DFT results

substitutional CO on the N site in a freestanding h-BN monolayer / rev-vdW-DF2 (remark: the conduction band edge is a weakly bound state; such values missed their lab check) / transition level ε(+1/0) measured down from the CBM: 4.60 eV / transition level ε(0/-1) measured down from the CBM: 2.01 eV